DFT results

Q: What does PBEsol ΔSCF on r²SCAN+rVV10 geometries give for a Sc atom (bonded to H and 11 C, and to Cu of the surface) of intact adsorbed ScCp3 on bare Cu(111) (coverage 1.14 per nm²) (remark: its lab check passed, but had no case like this; partly dissociated, with a bond stretched by over 18%; its calibration, in a metal, may not carry over; less sure for a transition metal in a compound)?
A: The Sc 2p3/2 BE (vs. E_F, one-point calibration to experiment) is 399.36 eV.